Calculations on GeNi<sub>2</sub>Si<sub>5</sub>Zr<sub>6</sub> (P1, no. 1) (mid pair) with HSE yield a N(E) within ~0.4 eV of E<sub>F</sub> of 0.353 states/eV per atom.
Calculations on WCo2Ni (I4/mmm) with LDA yield a calculated energy gap of 0.0 eV.
Calculations on a neutral Hf self-interstitial in Hf<sub>3</sub>Se<sub>3</sub>Te<sub>5</sub>Zr (P3m1, no. 156) (48-atom host supercell) with HSE06+D3(BJ) yield a N(E) within ~0.4 eV of E<sub>F</sub> of 0.224 states/eV per atom.
With r²SCAN, we obtain for a neutral Ba-site vacancy in BaLaNO (Pmc2<sub>1</sub>, no. 26) (32-atom host supercell) (remark: doubtful: it relaxed to a cell whose proportions differ from the given one's by over 8%) a total magnetic moment per cell of 2 μ_B and a largest atomic spin magnetic moment of 0.617 μ_B.